Computed values

Ta migration along the Ti-terminated Rh(111)/TiN(111) coincidence interface, matched at 16:13 surface cells, rotated by 13.9°, TiN strained by -0.4% and -0.4%
functional: r2SCAN meta-GGA
remark: this method missed its lab check; an idealized interface; metastable, as the host can rebuild around the defect
ΔE_seg (reference: most stable solute site in bulk Rh, negative = segregation favored): 0.20 eV

W at the Σ3(111)[1-10] coherent twin boundary in fcc Rh, 1.33 solute atoms per nm²
functional: GGA-PBEsol
remark: the same calculation in r2SCAN missed its lab check
segregation energy at the most stable site, relative to the most stable site in bulk Rh (negative = bound): -0.07 eV

interphase-boundary diffusion of Al along coincidence-matched Rh(111)/O-terminated α-quartz SiO2(0001), matched at 13:4 surface cells, rotated by 13.9°, SiO2 strained by -1.5% and -1.5%
functional: r2SCAN meta-GGA
remark: this method missed its lab check; an idealized interface; metastable, as the host can rebuild around the defect
ΔE_seg (reference: most stable solute site in bulk Rh, negative = segregation favored): -2.52 eV